Computed values

Task: estimate the r2SCAN result for PmGdV2O8 [No. 119].
Answer: total magnetic moment without the Pm 4f contribution 7 μB per formula unit and magnetization excluding the Pm 4f moments 0.49 T

Q: What does r2SCAN give for CePmO2Te [No. 107]?
A: The total magnetic moment without the Pm 4f contribution is 1 μB per formula unit and the magnetization excluding the Pm 4f moments is 0.11 T.